crystal	space group	theory	remark	Pt2NiCuAl4–Pt2NiAgAl4 mixing energy (Amm2 endmembers as reference) [meV atom⁻¹]
Pt4Ni2CuAgAl8	Imm2	PBEsol	doubtful: it includes the strain energy of another functional's geometry	5.692